Computed values

## Ti2CoNi2Si4 (P-3m1, #164), neutral V_Ni, supercell of 36 atoms
HSE06 results
N(E) within ~0.4 eV of EF: 0.385 states/eV per atom

## Fe2NiPt (P4/mmm)
r²SCAN results
N(E) within ~0.4 eV of EF: 0.620 states/eV per atom
spin polarization ratio near the Fermi energy: -56.64 %
highest spin moment of any atom: 3.086 μB
mixing enthalpy with respect to P4/mmm FePt and P4/mmm FeNi: -20.94 meV/atom

## BaCu2Ga5 (Immm, #71), Co_Cu, 1 of 8 replaced
optPBE-vdW results
N(E) within ~0.4 eV of EF: 0.354 states/eV per atom

## Ti17MoSi6C6 (Amm2, #38)
optPBE-vdW results
N(E) within ~0.4 eV of EF: 0.604 states/eV per atom

## Pt7Al (Fm-3m), neutral Pt vacancy (next to 2 Al and 10 Pt), 32-atom cell
GGA-PBEsol results
N(E) within ~0.4 eV of EF: 0.971 states/eV per atom

## TaNbC2 (P4/nmm, #129)
rev-vdW-DF2 results
N(E) within ~0.4 eV of EF: 0.343 states/eV per atom

## Ta4Mo5 (I4/mmm, #139), Nb_Ta, 1 of 12 replaced
rev-vdW-DF2 results
N(E) within ~0.4 eV of EF: 0.683 states/eV per atom

## TiTaSn4 (I4/mcm, #140)
HSE06 results
N(E) within ~0.4 eV of EF: 0.437 states/eV per atom